First-principles data

| formula | case | method | remark | result |
|---|---|---|---|---|
| H-passivated Si0.5Ge0.5(100)-2×1 (one H on every dimer atom) after an uptake of 3.3 HCl/nm² | recoil ejection of Cl from the surface, kick along the outward normal to the Cl atom, which has 1 Cl-Si bond to the surface and is outermost, 1.22 nm² cell at 0 K, one trajectory after a recoil of 4.246 eV, the departing fragment being the kicked atoms with any ligands that hung on them, less any that have broken away | r2SCAN molecular dynamics | - | kinetic energy of the departing fragment along the normal (at 10.69 fs) 3.65 eV; kinetic energy of the departing fragment along the normal (at 23.46 fs) 2.46 eV; kinetic energy of the departing fragment along the normal (at 38.86 fs) 1.23 eV; kinetic energy of the departing fragment along the normal (at 78.46 fs) 0.06 eV; kinetic energy of the departing fragment along the normal (at 135.66 fs) 0.01 eV |
| F-substituted a-HfO2 that started with 6.7 OH per nm², with 6.7 F per nm² replacing OH | recoil ejection of HfF from the surface, collective outward surface-normal recoil of 25.7 eV on HfF with its co-shared ligands, 4 Hf-O, 2 Hf-F and 1 F-Hf substrate bonds, Hf 3.49 Å below the highest atom, 1.19 nm² cell, 0 K, one trajectory, ejecta = kicked atoms and ligands that came along, less those that separated | r2SCAN molecular dynamics | a learned potential made the glass | kinetic energy of the departing fragment along the normal (at 237.01 fs) 3.17 eV; kinetic energy of the departing fragment along the normal (at 269.33 fs) 2.16 eV; kinetic energy of the departing fragment along the normal (at 302.95 fs) 1.84 eV |
| β-Si3N4(0001) with 6.0 NH2 and 6.0 NH per nm² | recoil ejection of N from the surface, kick along the outward normal to the N atom, which has 3 N-Si bonds to the surface and lies 2.10 Å below the highest atom, 1.50 nm² cell at 0 K, one trajectory after a recoil of 13.11 eV, the departing fragment being the kicked atoms with any ligands that hung on them, less any that have broken away | r2SCAN molecular dynamics | - | kinetic energy of the departing fragment along the normal (at 4.08 fs) 11.68 eV; kinetic energy of the departing fragment along the normal (at 8.67 fs) 7.60 eV; kinetic energy of the departing fragment along the normal (at 13.68 fs) 3.72 eV; kinetic energy of the departing fragment along the normal (at 23.83 fs) 1.16 eV; kinetic energy of the departing fragment along the normal (at 38.83 fs) 0.51 eV; kinetic energy of the departing fragment along the normal (at 67.33 fs) 0.07 eV |
| rearranged form of fluorinated β-Ga2O3(010), with terminal F and bridging F | recoil ejection of GaF from the surface, collective outward surface-normal recoil of 14.49 eV on GaF with its co-shared ligands, 2 Ga-O, 3 Ga-F and 1 F-Ga substrate bonds, Ga 1.57 Å below the highest atom, 1.37 nm² cell, 0 K, one trajectory, ejecta = kicked atoms and ligands that came along, less those that separated | r2SCAN molecular dynamics | - | kinetic energy of the departing fragment along the normal (at 112.87 fs) 0.96 eV; kinetic energy of the departing fragment along the normal (at 143.93 fs) 2.20 eV; kinetic energy of the departing fragment along the normal (at 164.51 fs) 2.99 eV; kinetic energy of the departing fragment along the normal (at 185.03 fs) 2.08 eV; kinetic energy of the departing fragment along the normal (at 211.72 fs) 1.42 eV |